Calculated properties

wurtzite gallium nitride, Cr substituting for Ga, defect conc. 1E20/cm³, zero charge, 3 unpaired e⁻, temp. 300 K, relaxation-time approx. by PBEsol (partly with r2SCAN force constants) + T-matrix and Boltzmann transport (remark: the same calculation in r2SCAN missed its lab check; leaves out scattering by the defect's spin or reorientation; from a small supercell, whose images affect the defect strongly; the force constants are rough; sensitive to a small gap between the defect's levels) => phonon frequency (below which 50% of the heat is carried) 4.1 THz, phonon mean free path (below which 50% of the heat is carried) 140 nm